{"compound": "wurtzite CdSe", "space_group": "P63mc", "system": "holes", "method": "r2SCAN+SOC", "remark": "The undoped crystal's own electrons and holes change the coefficient by 10 μV/K or more up to 10¹⁸ per cm³ at 900 K, and the second set's often at heavier doping and lower temperature too. Those values hang on the gap, and on giving electrons and holes the same relaxation time. r2SCAN usually makes a gap too narrow. HSE06 gives these bands a gap of 1.45 eV", "Seebeck coefficient at 300 K (doping 1e+18 per cm³) [μV/K]": 512, "Seebeck coefficient at 300 K (doping 1e+19 per cm³) [μV/K]": 318, "Seebeck coefficient at 300 K (doping 1e+20 per cm³) [μV/K]": 144, "Seebeck coefficient at 300 K (doping 1e+21 per cm³) [μV/K]": 45}
{"compound": "Li2(BF4)F", "space_group": "I41/amd", "method": "DFT (r2SCAN)", "volume [Å³ per atom]": 10}